CdCsSe<sub>3</sub>Tb (Cmcm), lattice parameters and atomic positions from r2SCAN+rVV10 / LC-ωPBE (remark: 4f levels left out) / computed minimum vertical gap between the valence and conduction bands 7.73 eV; vs measured: band gap 2.6 eV (single crystal, (001) face)
delta-cesium lead iodide, lattice parameters and atomic positions from r2SCAN+rVV10 / G₀W₀@r2SCAN, plus r2SCAN's shift by spin-orbit coupling / computed band gap 3.29 eV